Crystal & Space group & System & Theory & Result \\
\hline
BaAl$_{2}$Cl$_{8}$ & #13 & - & r²SCAN+rVV10 & average phonon frequency of the Ba atoms 79 cm⁻¹; average phonon frequency of the Al atoms 368 cm⁻¹; average phonon frequency of the Cl atoms 165 cm⁻¹ \\
Ca$_{6}$MnN$_{5}$ & #193 & at 600 K & r2SCAN & force from third-order IFCs as % of that from second-order IFCs at classical thermal displacements 23; percentage contribution of four-phonon processes to the scattering of heat-carrying phonons 18; coherence contribution to lattice thermal conductivity in percent 22 \\